DFT results

## Hf2TiSnS8 (Pm, No. 6)
SevenNet-0 (machine-learned potential) results
remark: doubtful: it includes the strain energy of another functional's geometry
formation enthalpy: -1.18 eV atom⁻¹

## InGaAsSb (P3m1), (11-20) surface, 8.7 Å film
LDA results
remark: doubtful: it includes the strain energy of another functional's geometry
surface energy per unit area: 0.40 J m⁻²

## MoSi2-type FeAl2, (001) facet, 12.7 Å thick layer
PBE results
remark: doubtful
work function Φ: 2.83 eV

## TiVS4 (P2/m), sheet, 2 layers
LDA (VWN) results
electronic density of states near the Fermi level (within about 0.2 eV): 0.595 states/eV per atom
largest on-site spin moment: 0.000 μ_B

## TlAlPAs (P3m1, No. 156), substitutional cadmium on the thallium site, sublattice concentration 1/9
PBE+D3(BJ) results
theoretical E_LUMO − E_HOMO: 0.000 eV

## LiAlPI (R3m, No. 160), substitutional zinc on the lithium site, sublattice concentration 1/7
PBE+D3 results
remark: doubtful: it includes the strain energy of another functional's geometry
substitution energy: -0.06 eV

## CoAl6 (Immm), (110) surface, 11.3 Å film
PBE results
surface energy per unit area: 0.94 J m⁻²

## CaF2 (Fm-3m)
PBEsol results
theoretical VBM–CBM gap: 7.24 eV
lab value: band gap 12.0 eV (approximate value)

## In4TeS3, sheet
LDA results
remark: doubtful
VBM depth below vacuum: 5.66 eV

## TiVO4 (Pc, No. 7)
MACE-MPA-0 (machine-learned potential) results
bulk modulus: 156 GPa

## MoSi2-type TaNi2
WC results
theoretical VBM–CBM gap: 0.00 eV

## silver (R-3m, No. 166)
PBEsol results
cell length a: 2.870 angstrom
lattice constant c: 21.03 angstrom
density ρ: 10.74 g cm⁻³
mean distance to the closest neighbouring atom: 2.863 angstrom
shortest interatomic distance: 2.863 angstrom
lab value: Ag (phase not stated): density 10.5 g/cm³ (293 K, cubic)

## Ge2SeS (Pmc21, No. 26)
rev-vdW-DF2 results
cell length a: 3.790 angstrom
cell length b: 4.353 angstrom
lattice constant c: 10.82 angstrom
density ρ: 4.769 g cm⁻³
mean distance to the closest neighbouring atom: 2.486 angstrom
avg. interlayer spacing: 5.409 angstrom

## wurtzite magnesium sulfide (P63mc, No. 186), (10-10) facet, 7.0 Å thick layer
r2SCAN results
surface energy per unit area: 0.61 J m⁻²

## NaI (Fm-3m), (110) surface, 11.3 Å film
PBE results
VBM depth below vacuum: 5.65 eV
lab value: NaI (Fm-3m): ionisation energy 7.26 eV (photoelectric threshold)

## ReMoSbS2 (Pm, No. 6)
PBE results
density ρ: 8.172 g cm⁻³
mean distance to the closest neighbouring atom: 2.440 angstrom
cell length a: 6.524 angstrom
cell length b: 3.140 angstrom
lattice constant c: 9.604 angstrom
angle between the a and c axes of the conventional cell: 104.7 degrees

## epsilon-FeSi-type nickel monosilicide, neutral silicon vacancy, supercell of 32 atoms, under silicon-rich conditions
PBE results
E_f: -0.49 eV

## L10 NiPt, (110) facet, 15.4 Å thick layer
MEAM (force field) results
surface energy per unit area: 2.18 J m⁻²

## cadmium selenite (Pnma, No. 62), substitutional nitrogen on the oxygen site (1-fold site), 4.17% N-doped
PBEsol results
total spin moment m_s of the cell: 1 μ_B
largest on-site spin moment: 0.449 μ_B

## PtNiSi2 (Pmc21)
LDA results
remark: doubtful: it includes the strain energy of another functional's geometry
formation enthalpy: -0.66 eV atom⁻¹

## Ta3Nb4VC6N2 (Cm)
PBEsol results
theoretical VBM–CBM gap: 0.00 eV

## SnSi2O6 (C2, No. 5), substitutional gallium on the tin site, sublattice concentration 1/4
PBE results
substitution energy: 1.08 eV

## HgZnTe2 (R3m, No. 160), (11-20) facet, 6.7 Å thick layer
RPBE results
surface energy per unit area: 0.18 J m⁻²

## SnGeSe4 (C2/m, No. 12), 2D form, 1 layer thick
PBE+D3(BJ) results
VBM depth below vacuum: 5.72 eV